Calculated properties

GGA-PBE run on Ta3CN2 (space group Amm2), +1.5% [010] uniaxial strain finished: cell volume per atom = 11.7 A^3/atom
GGA-PBEsol run on PbGeC2 (space group P3m1) finished: E_f = 1.06 eV/atom
GGA-PBEsol run on Ni5Pt3CoFe3 (space group Pmm2), (001) in-plane biaxial strain of +2% finished: net magnetization = 1.22 μ_B/atom
PET-OMat-S (machine-learned potential) run on ordered MgS0.5Se0.5 (space group P3m1) finished: E_f = -1.33 eV/atom
DFT-LDA run on Ti5S2Se8 (space group P-3m1), on the lattice of Hf5S2Se8 finished: calculated Eg = 0.00 eV
GGA-PBE run on AlYO3 (space group R-3c) finished: a = 5.299 Å, c = 12.74 Å, ρ = 5.271 g/cm³, mean NN distance = 1.973 Å, shortest Y nearest-neighbour distance = 2.245 Å, longest Y bond length in the first coordination shell = 2.245 Å; vs measured: AlYO3 (perovskite, Pnma): density = 5.35 g/cm³ (from unit-cell volume)
GGA-PBE run on Mg10PdNi3 (space group P63/mmc) finished: E_f = -0.20 eV/atom
GGA-PBE run on In2SbBi (space group P21/m), (001) in-plane biaxial strain of +2.4% finished: cell volume per atom = 31.8 A^3/atom
MACE-MPA-0 (machine-learned potential) run on RuHfPb2O6 (space group Fm-3m), +1.5% [110] uniaxial strain finished: energy difference ΔE with respect to the unstrained lattice = 1.420 meV/atom, tension-positive uniaxial stress = 2.236 GPa
r2SCAN meta-GGA run on Ti2HfBa3O9 (space group Amm2) finished: calculated direct band gap = 3.320 eV
GGA-PBEsol run on CuCNSe (space group R3m) finished: cell volume per atom = 19.2 A^3/atom
vdW-DF-cx run on TiWS2Se2 (space group P3m1), under 3 GPa pressure finished: mean density of states in a window of roughly ±0.2 eV centred on EF = 0.310 states/eV per atom